First-principles data

compound	system	method	remark	transition level above valence band of GaAs (+1/-1) [eV]
arsenic vacancy near the interface between Al$_{2}$O$_{3}$ and Ga-terminated GaAs(001)	1.7 Å into the GaAs from interface 1, the upper cation-terminated (001) face of GaAs against Al2O3	r2SCAN meta-GGA	one site in one model; includes a wider rearrangement of the stack; the same calculation in HSE06 missed its lab check	0.68